r2SCAN meta-GGA run on Ba2SrAg3 (P4/mmm, no. 123) finished: magnitude of the Sr quadrupole coupling constant = 27.3 MHz, highest Sr NQR frequency = 4.55 MHz
r²SCAN+rVV10 run on KMgAlSb2 (C2/m, no. 12) finished: magnitude of the Mg quadrupole coupling constant = 3.35 MHz, highest Mg NQR frequency = 0.942 MHz, electric field gradient V_zz at Al = -1.20 ×10²¹ V/m², Al quadrupolar asymmetry parameter η_Q = 0.89, magnitude of the Al quadrupole coupling constant = 4.27 MHz, highest Al NQR frequency = 1.15 MHz